Computed values

Calculations on GeSb2S2Te2 in R3m, #160 with rVV10 yield an elastic tensor component C13 of 23.18 GPa, an elastic tensor component C33 of 42.67 GPa, an elastic tensor component C44 of 21.65 GPa and a ν (Hill average) of 0.269. Calculations on a neutral missing selenium atom (VSe) in KFeSe2 in C2, #5 (supercell size: 32 atoms) with DFT-r2SCAN yield a calculated widest band gap in the vicinity of the Fermi level of 1.026 eV and a calculated HOMO-LUMO gap of 1.026 eV. With r²SCAN+D3(BJ), we obtain for zinc blende CuCl (110) in F-43m, #216 (thickness t = 11.2 Å) an electron affinity of 3.7 eV. Calculations on InGaAlAs3 in Pmm2, #25 with PET-OMAD-S (machine-learned potential) yield a bulk elastic modulus of 60 GPa. Calculations on AlBN2 (11-20) in P3m1, #156 (thickness t = 4.3 Å) with DFT-PBEsol yield an electron affinity of 3.1 eV. Calculations on La3YZr4O14 in R-3m with LAK (remark: doubtful) yield an orientationally averaged effective hole mass (harmonic average) of 0.881 mₑ. Calculations on In4Ga3P6As in Cm with DFT-PBE (remark: doubtful: it includes the strain energy of another functional's geometry) yield a ΔE_f of -0.3 eV atom⁻¹. With DFT-r2SCAN, we obtain for MoVS4 in P-3m1, #164 a density of states within about 0.4 eV of the Fermi energy of 0.143 states/eV per atom, a spin polarisation near the Fermi level of -34.16 % and a largest atomic spin magnetic moment of 0.971 Bohr magnetons. With HSE06@PBE, we obtain for CaBe2CS (11-20) in P3m1, #156 (thickness t = 6.9 Å) a calculated band gap of 2.7 eV. With DFT-PBEsol, we obtain for Zr2N in P4_2/mnm, #136 a ΔE_f of -1.4 eV atom⁻¹. Calculations on NaGaTe2 in I4/mcm, #140 with DFT-PBEsol yield an atomic volume of 28 Å3/atom. Calculations on a neutral Ge-on-Pb antisite in PbGeO4 in Pmn21 (24-atom cell, from the pure elements) with DFT-PBE (remark: doubtful: it includes the strain energy of another functional's geometry) yield a ΔE_f of -3.5 eV. With r²SCAN+rVV10, we obtain for MnFeNi in I4mm, #107 a density of states within about 0.2 eV of the Fermi energy of 0.735 states/eV per atom, a Fermi velocity averaged over the Fermi surface of 3.455 10⁵ m/s, a spin polarisation near the Fermi level of -20.74 % and a largest atomic spin magnetic moment of 3.102 Bohr magnetons. Calculations on ordered Mg0.2Hg0.8Te in I-4m2, #119 with PET-MAD-S 1.6 (machine-learned potential) yield a ΔE_f of -0.4 eV atom⁻¹. Calculations on neutral antisite zinc on the cadmium sublattice (ZnCd) in CdZnSSe in Pmm2, #25 (biaxial ε_∥ = +0.75% on (100) ≡ {100}_tet, 32 atoms/cell, μ_i from the pure elements) with PET-OMAD-S (machine-learned potential) yield a ΔE_f of -0.2 eV. Calculations on NiCuIn (11-20) in P3m1, #156 (thickness t = 4.3 Å) with DFT-PBE yield a ⟨d_NN⟩ of 2.585 angstrom, a distance between the top and bottom atomic planes of the slab of 2.899 angstrom and a separation of the closest pair of atoms of 2.525 angstrom. With DFT-PBE, we obtain for the (100) surface of PtNiGe2 in Pmn21 (5.5 Å film) a surface energy γ of 1.2 J m-2. Calculations on CaGe2 (11-20) in P6_3mc, #186 (thickness t = 8.0 Å) with DFT-PBE yield an electron affinity of 3.7 eV. With PBE+D3(BJ), we obtain for a nanosheet of ordered Hf0.4Zr0.6S2 in C2/m, #12 (number of layers: 2) (remark: doubtful: differences from other cells or methods may come from unequal k-meshes, smearings or other settings) a m_e* of 0.49 mₑ. Calculations on Pt2GeSi in P21/m with MACE-MPA-0 (machine-learned potential) yield a lowest q = 0 optical phonon frequency ν_opt (minus sign if imaginary) of 29.88 1/cm. With PET-MAD-S 1.6 (machine-learned potential), we obtain for the (001) surface of rock-salt TiN in Fm-3m (12.6 Å film) a surface energy γ of 1.3 J m-2. Calculations on BaPbHfZrO6 in Pmmm, #47 with MACE-MPA-0+D3(BJ) (machine-learned potential) yield an atomic volume of 15 Å3/atom. With DFT-PBEsol, we obtain for CrMnTe2 (10-10) in P-3m1, #164 (thickness t = 14.2 Å) a calculated band gap of 0.0 eV. Calculations on Hf3CN2 (100) in C2/m, #12 (thickness t = 9.7 Å) with DFT-r2SCAN yield a work function of 3.3 eV.